clean (111) surface of iridium, surface Ir atom (bonded to 9 Ir, and to Cl of the adsorbate; level with the adsorbate-free surface's top heavy atom; one of 3 alike) beside reacted SiHCl3 (split into Cl2Si (on Ir), H (on Ir) and Cl (on Ir)), coverage 0.98 per nm² by r2SCAN on r2SCAN+rVV10 geometries (remark: other products may be lower) -> ground-state QTAIM charge of Ir 0.04 e, q_Bader(Ir) with the core hole (hole charge included) -0.11 e
single Ir atom on suspended single-layer 1T-TiS2 with one V_S in the top face, where it lands from above by r2SCAN+rVV10 -> QTAIM charge of Ir -0.25 e, Hirshfeld spin population of Ir, N↑ − N↓ 0.03 μB, total spin magnetic moment 0.96 μB, shortest Ir–Ti interatomic distance 2.28 Å, shortest Ir–S interatomic distance 2.33 Å